Simulation summary

Re2WMoO12 (P4mm) was studied in MACE-MPA-0 (machine-learned potential) (remark: doubtful: the cell and its end members may not have kept one structure), where its energy of mixing ΔE_mix (reference states: W₃MoO₁₂ and Re₃MoO₁₂, both in space group P4mm) equals 4.142 meV/atom.